DFT results

Task: estimate the PBE0-D3(BJ) result for gaseous CH3CH2CH2N(CH3)CH3.
Answer: dipole moment (magnitude) 0.48 D, HOMO eigenvalue -6.15 eV, calculated H-L gap 5.99 eV, vibrational energy at 0 K 466.0 kJ mol⁻¹ and entropy S°(T) at T = 298 K 360 J/(mol K)

Task: estimate the scalar-relativistic r2SCAN result for an isolated K⁰–Ca⁰ atom pair (lowest electronic state found, positive if the Ca end is positive).
Answer: electric dipole moment at an internuclear distance of 3 Å -4.46 D, electric dipole moment at an internuclear distance of 3.25 Å -2.16 D, electric dipole moment at an internuclear distance of 3.5 Å -2.50 D and electric dipole moment at an internuclear distance of 3.75 Å -2.72 D

Task: estimate the scalar-relativistic r2SCAN result for an isolated Cs⁰–Hg⁰ atom pair (lowest electronic state found, positive if the Hg end is positive).
Answer: electric dipole moment at an internuclear distance of 0.9 Å -1.53 D, electric dipole moment at an internuclear distance of 1 Å -1.63 D, electric dipole moment at an internuclear distance of 1.1 Å -3.69 D, electric dipole moment at an internuclear distance of 1.2 Å -4.72 D, electric dipole moment at an internuclear distance of 1.3 Å -5.30 D and electric dipole moment at an internuclear distance of 1.4 Å -5.70 D

Q: What does scalar-relativistic r2SCAN give for an isolated In⁰–Hf⁰ atom pair (lowest electronic state found, positive if the Hf end is positive)?
A: The electric dipole moment at an internuclear distance of 1.5 Å is 3.53 D, the electric dipole moment at an internuclear distance of 1.6 Å is 3.21 D, the electric dipole moment at an internuclear distance of 1.8 Å is 2.86 D, the electric dipole moment at an internuclear distance of 2 Å is 1.32 D, the electric dipole moment at an internuclear distance of 2.2 Å is 1.15 D and the electric dipole moment at an internuclear distance of 2.4 Å is 0.75 D.

Task: estimate the ωB97X-D3(BJ) result for gaseous Hf(CH2SiH2CH2SiH2I)I3.
Answer: magnitude of the dipole moment 5.36 D

Q: What does ωB97M-V without VV10//ωB97X-D3(BJ) give for gaseous HfH2Cl (name: chlorodihydridohafnium)?
A: The permanent electric dipole moment is 0.50 D.

Q: What does PBE0-D3(BJ) give for gaseous NbI5?
A: The permanent electric dipole moment is 0.01 D, the HOMO energy, E_HOMO is -7.27 eV, the calculated H-L gap is 2.99 eV, the zero-point vibrational correction is 8.9 kJ mol⁻¹, the entropy at 298 K and standard pressure is 475 J/(mol K) and the harmonic vibrational frequency of the most intense IR band is 238 cm⁻¹.

Task: estimate the PBE0-D3(BJ) result for gaseous Ti(SiMe3)4.
Answer: permanent electric dipole moment 3.60 D, HOMO energy, E_HOMO -5.29 eV, calculated H-L gap 3.48 eV, zero-point vibrational correction 1163.2 kJ mol⁻¹, entropy at 298 K and standard pressure 853 J/(mol K) and harmonic vibrational frequency of the most intense IR band 851 cm⁻¹

Task: estimate the PBE0-D3(BJ) result for gaseous Ti(SiMe3)(OMe)3.
Answer: permanent electric dipole moment 1.67 D, HOMO energy, E_HOMO -5.89 eV, calculated H-L gap 5.23 eV, zero-point vibrational correction 619.2 kJ mol⁻¹, entropy at 298 K and standard pressure 617 J/(mol K) and harmonic vibrational frequency of the most intense IR band 1215 cm⁻¹

Task: estimate the ωB97M-V without VV10//ωB97X-D3(BJ) result for gaseous Ir(Me-amd)(cod) (name: (1,5-cyclooctadiene)(N,N'-dimethylacetamidinato)iridium).
Answer: permanent electric dipole moment 2.68 D

Q: What does scalar-relativistic r2SCAN give for an isolated Cl⁰–Y⁰ atom pair (lowest electronic state found, positive if the Y end is positive)?
A: The electric dipole moment at an internuclear distance of 1.8 Å is 0.73 D, the electric dipole moment at an internuclear distance of 2 Å is 1.02 D and the electric dipole moment at an internuclear distance of 2.2 Å is 1.63 D.

Q: What does PBE0-D3(BJ) give for gaseous [In(NH2)3]2?
A: The permanent electric dipole moment is 0.03 D, the HOMO energy, E_HOMO is -6.52 eV, the calculated H-L gap is 5.45 eV, the zero-point vibrational correction is 402.0 kJ mol⁻¹, the entropy at 298 K and standard pressure is 535 J/(mol K) and the harmonic vibrational frequency of the most intense IR band is 516 cm⁻¹.

Task: estimate the scalar-relativistic r2SCAN result for an isolated Ti⁰–Te⁰ atom pair (lowest electronic state found, positive if the Te end is positive).
Answer: electric dipole moment at an internuclear distance of 1.2 Å -0.85 D, electric dipole moment at an internuclear distance of 1.3 Å -0.56 D, electric dipole moment at an internuclear distance of 1.4 Å -0.58 D, electric dipole moment at an internuclear distance of 1.5 Å -1.09 D, electric dipole moment at an internuclear distance of 1.6 Å -2.19 D and electric dipole moment at an internuclear distance of 1.8 Å -3.69 D

Task: estimate the PBE0-D3(BJ) result for gaseous Sc(OAc)3.
Answer: permanent electric dipole moment 0.17 D, HOMO energy, E_HOMO -8.57 eV, calculated H-L gap 7.72 eV, zero-point vibrational correction 404.9 kJ mol⁻¹, entropy at 298 K and standard pressure 548 J/(mol K) and harmonic vibrational frequency of the most intense IR band 1524 cm⁻¹

Q: What does scalar-relativistic r2SCAN give for an isolated pair of neutral Cr and Ru atoms (lowest electronic state found, positive if the Ru end is positive)?
A: The electric dipole moment at an internuclear distance of 0.25 Å is -0.44 D, the electric dipole moment at an internuclear distance of 0.3 Å is 2.19 D, the electric dipole moment at an internuclear distance of 0.35 Å is 0.75 D, the electric dipole moment at an internuclear distance of 0.4 Å is -0.73 D, the electric dipole moment at an internuclear distance of 0.45 Å is -2.19 D and the electric dipole moment at an internuclear distance of 0.5 Å is 0.94 D.

Task: estimate the ωB97M-V without VV10//ωB97X-D3(BJ) result for gaseous SiMe2(NHSiMe3) (name: dimethyl(trimethylsilylamido)silicon).
Answer: permanent electric dipole moment 0.86 D